Calculations on Ni<sub>9</sub>Pd<sub>2</sub>Co (P4/mmm, No. 123) with r2SCAN+rVV10 yield a density of electronic states g(E) within roughly 0.4 eV on either side of the Fermi level of 1.109 states/eV per atom, a degree of spin polarisation around E<sub>F</sub> of -74.30 % and a highest spin moment of any atom of 2.115 Bohr magnetons. With optB86b-vdW, we obtain for the (1 1 0) SnCu<sub>2</sub>S<sub>2</sub>Se surface (Cmc2<sub>1</sub>, No. 36) (d<sub>slab</sub> = 5.8 Å) an electron affinity χ of 4.56 eV. With r2SCAN, we obtain for the (11-20) ZnAg<sub>2</sub>Sr surface (R-3m, No. 166) (d<sub>slab</sub> = 6.8 Å) a density of electronic states g(E) within roughly 0.2 eV on either side of the Fermi level of 0.454 states/eV per atom. With PBEsol, we obtain for WAu (Pm-3m) a V/N of 16.3 Å^3/atom. With AM05, we obtain for Mn substituting for Ti (site 1 of 2) in Ta3NbTi2C6 (P3m1) (1 in 8) a density of electronic states g(E) within roughly 0.4 eV on either side of the Fermi level of 0.340 states/eV per atom, a degree of spin polarisation around E<sub>F</sub> of -2.44 %, a total spin magnetic moment of the cell of 1.561 Bohr magnetons and a highest spin moment of any atom of 1.853 Bohr magnetons. With HSE06, we obtain for the (3 1 1) L12 InNi<sub>3</sub> surface (d<sub>slab</sub> = 4.4 Å) (remark: doubtful) a work function Φ of 4.25 eV. Calculations on HfZn<sub>2</sub>GeO<sub>6</sub> (R3, No. 146) with HSE06 yield a heat of formation of -2.19 eV/atom. With MS0, we obtain for a neutral Bi-site vacancy in BiNa<sub>2</sub>Cs (Pmmn, No. 59) (relative to the pure elements, supercell of 32 atoms) (remark: doubtful: it includes the strain energy of another functional's geometry) a formation energy of 2.45 eV.